| Crystal | Space group | Case | Theory | Result |
|---|---|---|---|---|
| Na2Ba2UO2S4 | P-1, triclinic | O-site Cl (ClO), site fraction 1/6 | GGA-PBEsol | substitution energy 2.5 eV |
| titanium molybdenum silicide Ti5MoSi4 | P4/m, tetragonal | - | PET-OMat-S (machine-learned potential) | mean atomic volume 15 Å³ per atom |